Formula  Symmetry  Method  Result
C14H10ClNO3S  P-1, triclinic  r2SCAN+rVV10  effective electron mass m*e (∥ [1−10]) 3.9 mₑ; me* (3° from [110]) 45 mₑ
C10H26Cl2MgN6O8  P-1, triclinic  r2SCAN+rVV10  me* (3° from [110]) 2.2 mₑ; me* (6° from [1−10]) 13 mₑ
CuNaF4  Cmc21, orthorhombic  DFT (r2SCAN)  electron effective mass along a 1.7 mₑ; electron mass parallel to the c-axis 4.3 mₑ; effective electron mass in the b direction 23 mₑ
Nb3Sr2FrO10  P4/mmm, tetragonal  DFT (r2SCAN)  effective mass of electrons in the (001) plane 0.30 mₑ
SnNa2TeO6  P-31c, trigonal  DFT (r2SCAN)  effective mass of electrons in the (001) plane 0.39 mₑ; electron mass parallel to the c-axis 0.56 mₑ
TbH2Br  R-3m, rhombohedral  r2SCAN+rVV10  effective mass of electrons in the (001) plane 0.72 mₑ; electron mass parallel to the c-axis 1.0 mₑ
potassium dihydrogen phosphate (KH2PO4)  P2/c, monoclinic  DFT (r2SCAN)  effective mass of electrons at an angle of 3° to the normal of the ab plane 0.52 mₑ; electron effective mass perpendicular to that direction 0.54 mₑ
IrHfCaO6  P-31c, trigonal  DFT (r2SCAN)  effective mass of electrons in the (001) plane 3.2 mₑ; electron mass parallel to the c-axis 7.0 mₑ